First-principles data

crystal  space group  method  result  experiment
monoclinic Fe<sub>2</sub>OCl<sub>4</sub>  P2<sub>1</sub>/m, monoclinic  r²SCAN  density 2.87 g/cc; energy above the lowest-energy combination of other phases 65 meV/atom; cohesive energy 3.65 eV atom⁻¹  -
Li2MnAuF8  P-1  r²SCAN+U+rVV10  density 5.01 g/cc; energy above the lowest-energy combination of other phases 41 meV/atom  -
TiNiGa  P63/mmc  r²SCAN  density 7.13 g/cc; energy above the lowest-energy combination of other phases 36 meV/atom; cohesive energy 4.60 eV atom⁻¹; DOS at the Fermi level 0.45 per eV per atom  -
monoclinic CaO<sub>2</sub>H<sub>2</sub>  P2<sub>1</sub>/c, monoclinic  r²SCAN+rVV10  density 2.65 g/cc; energy above the lowest-energy combination of other phases 12 meV/atom; cohesive energy 4.56 eV atom⁻¹  CaO2H2 (P-3m1): cohesive energy = 2097.9 kJ/mol (298.15 K, enthalpy of atomisation at 298 K); CaO2H2 (phase not stated): density = 2.24 g/cm³ (hexagonal)
orthorhombic Sn<sub>2</sub>Cs<sub>3</sub>Cl<sub>7</sub>  Fmm2, orthorhombic  r²SCAN+rVV10  density 3.43 g/cc; energy above the lowest-energy combination of other phases 25 meV/atom; cohesive energy 3.34 eV atom⁻¹  -
monoclinic CuSe<sub>3</sub>S<sub>6</sub>  C2, monoclinic  GGA-PBE  density 2.15 g/cc; energy above the lowest-energy combination of other phases 72 meV/atom; cohesive energy 2.94 eV atom⁻¹  -
monoclinic Mn<sub>5</sub>Na<sub>6</sub>Te<sub>8</sub>  C2, monoclinic  r²SCAN  density 4.12 g/cc; cohesive energy 3.01 eV atom⁻¹  -
trigonal Al<sub>2</sub>Ti<sub>4</sub>CN  P-3m1, trigonal  r²SCAN  density 4.19 g/cc; energy above the lowest-energy combination of other phases 4 meV/atom; cohesive energy 5.83 eV atom⁻¹; DOS at the Fermi level 0.52 per eV per atom  Ti2AlC0.5N0.5 (alloy, 211 MAX phase, P63/mmc): density = 4.2 g/cm³
monoclinic SiH<sub>4</sub>F<sub>2</sub>·H<sub>2</sub>O  P2<sub>1</sub>, monoclinic  r²SCAN+D4  density 1.24 g/cc  -
monoclinic MoWMnO<sub>6</sub>  Pc, monoclinic  r²SCAN+U  density 6.87 g/cc; energy above the lowest-energy combination of other phases 68 meV/atom  -
monoclinic PdGd<sub>4</sub>O<sub>7</sub>  C2/m, monoclinic  r²SCAN  density 8.53 g/cc; energy above the lowest-energy combination of other phases 49 meV/atom; cohesive energy 6.50 eV atom⁻¹  -
GeI  P-3m1  r²SCAN+rVV10  density 4.93 g/cc; energy above the lowest-energy combination of other phases 68 meV/atom; cohesive energy 2.92 eV atom⁻¹; DOS at the Fermi level 0.04 per eV per atom  -